HSE06+D3(BJ) gives Zr3TiSe8 (R-3m) (at 1 GPa) a theoretical E$_g$ of 0.49 eV.
PET-OMat-S (machine-learned potential) gives TiRu$_4$Nb$_3$ (I4/mmm) an isotropic shear modulus μ (Hill approximation) of 71.54 GPa, a polycrystalline Young's modulus (Hill) of 193.6 GPa, a c$_{11}$ of 309.0 GPa, a c$_{12}$ of 178.8 GPa, a c$_{13}$ of 177.9 GPa and a c$_{33}$ of 293.8 GPa.
AM05 gives AsGa2O7PSr (R3, no. 146) (remark: doubtful: it includes the strain energy of another functional's geometry) a heat of formation of -1.85 eV atom⁻¹.
DFT-r2SCAN gives ZrTiW2C3 (Cm) a mean density of states in a window of roughly ±0.2 eV centred on E$_F$ of 0.384 states/eV per atom.